## FeCo (Cmmm, orthorhombic), (010) surface, 6.0 Å thick film
PBEsol results
density of states within about 0.2 eV of the Fermi level: 0.864 states/eV per atom
spin polarisation near the Fermi level: -58.89 %
largest spin moment on one atom: 2.783 μB

## Al3GaZn2O8 (R-3m, rhombohedral)
HSE06@PBE results
theoretical widest gap near the Fermi level: 5.478 eV
theoretical gap between filled and empty levels: 5.478 eV

## Ta2Si (I4/mcm, tetragonal), (101) surface, 9.8 Å thick film
PBE results
surface energy: 2.6 J/m²

## Pt2Mo-type Ni2V (Immm, orthorhombic), (010) surface, 7.0 Å thick film
PBEsol results
surface energy: 3.2 J/m²

## AgZr2 (I4/mmm, tetragonal), (001) surface, 17.9 Å thick film
PBEsol results
surface energy: 2.4 J/m²

## Al12MoWTa2 (Pmmm, orthorhombic), neutral vacancy on the aluminum sublattice (site 6 of 6), calculated in a cell of 32 atoms
PBE results
remark: doubtful
density of states within about 0.4 eV of the Fermi level: 0.256 states/eV per atom

## Zn2MgTe3 (P3m1, trigonal)
PBEsol results
lattice constant a: 4.364 Å
lattice constant c: 10.79 Å

## ordered W0.5Mo0.5 (Pmm2, orthorhombic), (010) surface, 20.0 Å thick film
PBE results
remark: doubtful: it includes the strain energy of another functional's geometry
surface energy: 3.1 J/m²

## VMoS4 (P-6m2, hexagonal), antimony dopant on a sulfur site (next to 3 Mo), 1 out of 16
PBE+D3(BJ) results
substitution energy: 2.2 eV

## 4H-SnS2 (P6_3mc, hexagonal), sheet, N = 2 layers
LDA results
ionization potential: 7.1 eV
observed: SnS2 (P-3m1): ionisation energy = 6.44 eV (single crystal, 300 K, slight surface contamination, possible band bending, XPS)

## ZnTe (P6_3mc, hexagonal), (10-10) surface, 3.7 Å thick film
LDA results
electron affinity: 3.6 eV
observed: ZnTe (F-43m): electron affinity = 3.5 eV (300 K)

## BiAs (C2/m, monoclinic), (100) surface, 7.2 Å thick film
vdW-DF-cx results
density of states within about 0.2 eV of the Fermi level: 0.212 states/eV per atom

## Ta2ScYO8 (P2, monoclinic), neutral yttrium on the tantalum site (site 2 of 2), calculated in a cell of 24 atoms
PBEsol results
mean outward shift of the defect site's first shell of neighbours: 0.196 Å
largest shift of a host atom: 0.321 Å

## MoWZr2S8 (P3m1, trigonal), neutral vacancy on the sulfur sublattice (site 4 of 8), calculated in a cell of 36 atoms
GFN1-xTB (tight binding) results
remark: doubtful: it relaxed to a cell whose proportions differ from the given one's by over 8%
density of states within about 0.4 eV of the Fermi level: 0.259 states/eV per atom

## NbAlLu4O10 (Cc, monoclinic), neutral vacancy on the oxygen sublattice (site 5 of 10), calculated in a cell of 32 atoms
PBE results
largest shift of a host atom: 0.931 Å

## Hf2SSeTe2 (Pm, monoclinic)
PBE+D3(BJ) results
theoretical band gap: 0.0 eV